Simulation summary

Co$_{3}$MnO$_{6}$ (cobalt manganese oxide) (R3)
functional: r2SCAN+U
formation energy: -1.36 eV/atom

Ta$_{2}$H (tantalum hydride) (C2/m)
functional: r²SCAN
density: 15.84 g/cm³
energy above competing phases: 69 meV/atom
cohesive energy: 6.20 eV/atom
states at Fermi level: 0.49 per eV per atom

RbCuCr2O8 (C2/m)
functional: r²SCAN
density: 3.49 g/cm³
energy above competing phases: 27 meV/atom
cohesive energy: 4.49 eV/atom

W-Mo-Re compound WMoRe$_{2}$ (Fm-3m)
functional: r²SCAN
net magnetic moment: 0.00 μB/atom

orthorhombic BaSi$_{2}$ (Pnma)
functional: r²SCAN
density: 3.63 g/cm³
energy above competing phases: -30 meV/atom
cohesive energy: 4.25 eV/atom
experiment: density 3.54 g/cm³ (orthorhombic BaSi2 type)

Na-Pd-Sn compound Na$_{2}$PdSn$_{2}$ (I4$_{1}$/a)
functional: r²SCAN
net magnetic moment: 0.00 μB/atom

Rb$_{2}$LiFeF$_{6}$ (rubidium lithium iron fluoride) (P4/mmm)
functional: HSE
narrowing of the HSE06 gap on aligning the spins: 0.61 eV
HSE06 gap with parallel spins: 2.63 eV

RuV$_{2}$O$_{6}$ (ruthenium vanadium oxide) (P4$_{2}$/mnm)
functional: r²SCAN
formation energy: -2.15 eV/atom